DFT results

Crystal & System & Theory & Remark & Result \\
\hline
cyclo[C(CH$_{3}$)(O)CHCHCHCH](ads) → CH$_{3}$C(O)CHCHCHCH(ads) on Ru(0001) & - & harmonic transition-state theory on optB88-vdW//rev-vdW-DF2 & the same calculation in rev-vdW-DF2 missed its lab check on barriers & lg(k$_{fwd}$/s⁻¹) at 200 °C 6.2; lg(k$_{fwd}$/s⁻¹) at 300 °C 7.4; lg(k$_{fwd}$/s⁻¹) at 400 °C 8.3; log10 of the reverse rate coefficient in s⁻¹ at 300 °C 2.0 \\
loss of one H atom from adsorbed SiH$_{2}$CH$_{3}$ to the Mo(110) surface, leaving SiHCH$_{3}$* and H* & - & harmonic transition-state theory on r2SCAN+rVV10//rev-vdW-DF2 & the same calculation in rev-vdW-DF2 missed its lab check on barriers & lg(k$_{fwd}$/s⁻¹) at 200 °C 13.0; lg(k$_{fwd}$/s⁻¹) at 300 °C 13.1; lg(k$_{fwd}$/s⁻¹) at 400 °C 13.1; base-10 logarithm of the per-site reverse rate constant in s⁻¹ at 300 °C and unit coverages 9.0 \\
the reaction CH3CCH* → CH2CCH* + H* on Al/Sc-terminated Al3Sc(111) & - & harmonic transition-state theory on optB88-vdW//rev-vdW-DF2 & the same calculation in rev-vdW-DF2 missed its lab check on barriers & lg(k$_{fwd}$/s⁻¹) at 200 °C 3.0; lg(k$_{fwd}$/s⁻¹) at 300 °C 4.6; lg(k$_{fwd}$/s⁻¹) at 400 °C 5.8; base-10 logarithm of the per-site reverse rate constant in s⁻¹ at 300 °C and unit coverages 6.6; common logarithm of the reaction probability per molecule striking the surface from the gas at 300 °C 0.0 \\
splitting of surface-bound N$_{2}$H$_{4}$ into 2 surface-bound NH$_{2}$ fragments on rhodium(111) with a pre-existing chlorine coverage of 4.0 atoms per nm² & supercell area of 1.01 nm² & harmonic transition-state theory on r2SCAN+rVV10//rev-vdW-DF2 & the same calculation in rev-vdW-DF2 missed its lab check on clean surfaces' barriers; the slab's lower magnetic state isn't used & lg(k$_{fwd}$/s⁻¹) at 200 °C 8.0; lg(k$_{fwd}$/s⁻¹) at 300 °C 9.0; lg(k$_{fwd}$/s⁻¹) at 400 °C 9.6; base-10 logarithm of the per-site reverse rate constant in s⁻¹ at 300 °C and unit coverages -1.3 \\
the reaction Al(C2H5)2Cl* → Al(C2H5)2* + Cl* on Al-terminated Al3Ti(110) & - & harmonic transition-state theory on RPBE//rev-vdW-DF2 & only an estimate, as no saddle converged & lg(k$_{fwd}$/s⁻¹) at 200 °C 11.4; lg(k$_{fwd}$/s⁻¹) at 300 °C 11.6; lg(k$_{fwd}$/s⁻¹) at 400 °C 11.7; base-10 logarithm of the per-site reverse rate constant in s⁻¹ at 300 °C and unit coverages 10.5; common logarithm of the reaction probability per molecule striking the surface from the gas at 300 °C -4.4 \\
H–I bond cleavage in adsorbed HI on Cu(111), leaving H* and I* & - & harmonic transition-state theory on RPBE//rev-vdW-DF2 & the path may rise further; only an estimate, as no saddle converged; the reactant is unbound in this method, so this means little & lg(k$_{fwd}$/s⁻¹) at 200 °C 12.4; lg(k$_{fwd}$/s⁻¹) at 300 °C 12.4; lg(k$_{fwd}$/s⁻¹) at 400 °C 12.4 \\
decomposition of CHCHCHC* into CCHCHC* and H* over Si/Ti-terminated TiSi$_{2}$(131) in the C54 phase (lattice constants ordered a < b < c) & - & harmonic transition-state theory on rev-vdW-DF2 & this method missed its lab check on barriers & lg(k$_{fwd}$/s⁻¹) at 200 °C 3.7; lg(k$_{fwd}$/s⁻¹) at 300 °C 5.4; lg(k$_{fwd}$/s⁻¹) at 400 °C 6.5; base-10 logarithm of the per-site reverse rate constant in s⁻¹ at 300 °C and unit coverages 8.9 \\
decomposition of chemisorbed or physisorbed AlClI$_{2}$ to surface-bound AlI$_{2}$ and Cl on Al/Rh-terminated RhAl(110) & - & harmonic transition-state theory on rev-vdW-DF2 & this method missed its lab check on barriers; a pose with a barely broken bond is lower; the saddle has no imaginary mode on a rigid slab & lg(k$_{fwd}$/s⁻¹) at 200 °C 10.8; lg(k$_{fwd}$/s⁻¹) at 300 °C 11.1; lg(k$_{fwd}$/s⁻¹) at 400 °C 11.2; base-10 logarithm of the per-site reverse rate constant in s⁻¹ at 300 °C and unit coverages 11.6 \\
reaction Cu(hfac)2* + H* → Cu(hfac)* + Hhfac* on Al-terminated θ-CuAl2(001) & Hhfac: hexafluoroacetylacetone (enol), hfac: hexafluoroacetylacetonate & harmonic transition-state theory on RPBE//rev-vdW-DF2 & - & base-10 logarithm of the per-site forward rate constant in s⁻¹ at 200 °C and unit coverages -0.4; base-10 logarithm of the per-site forward rate constant in s⁻¹ at 300 °C and unit coverages 1.8; base-10 logarithm of the per-site forward rate constant in s⁻¹ at 400 °C and unit coverages 3.4; base-10 logarithm of the per-site reverse rate constant in s⁻¹ at 300 °C and unit coverages -0.5 \\
elementary step *SiClI$_{2}$ → *SiClI + *I on tetragonal-phase MoSi$_{2}$(110) with mixed Mo/Si termination & - & harmonic transition-state theory on rev-vdW-DF2 & this method missed its lab check on barriers; further bonds break past the saddle & lg(k$_{fwd}$/s⁻¹) at 200 °C 11.1; lg(k$_{fwd}$/s⁻¹) at 300 °C 11.3; lg(k$_{fwd}$/s⁻¹) at 400 °C 11.5; base-10 logarithm of the per-site reverse rate constant in s⁻¹ at 300 °C and unit coverages 12.9 \\
decomposition of chemisorbed or physisorbed Ti(NH$_{3}$)Cl$_{2}$ to surface-bound Ti(NH$_{2}$)Cl$_{2}$ and H on N/Ti-terminated TiN(100) & - & harmonic transition-state theory on rev-vdW-DF2 & this method missed its lab check on barriers & lg(k$_{fwd}$/s⁻¹) at 200 °C 6.5; lg(k$_{fwd}$/s⁻¹) at 300 °C 7.4; lg(k$_{fwd}$/s⁻¹) at 400 °C 8.1; base-10 logarithm of the per-site reverse rate constant in s⁻¹ at 300 °C and unit coverages 3.6 \\
*SiICH2CHCH2 → *SiCH2CHCH2 + *I on the Ni/Si-terminated NiSi(111) facet & - & harmonic transition-state theory on optB88-vdW//rev-vdW-DF2 & the same calculation in rev-vdW-DF2 missed its lab check on barriers; the surface itself rearranges; the saddle has no imaginary mode on a rigid slab & lg(k$_{fwd}$/s⁻¹) at 200 °C 11.9; lg(k$_{fwd}$/s⁻¹) at 300 °C 12.0; lg(k$_{fwd}$/s⁻¹) at 400 °C 12.1 \\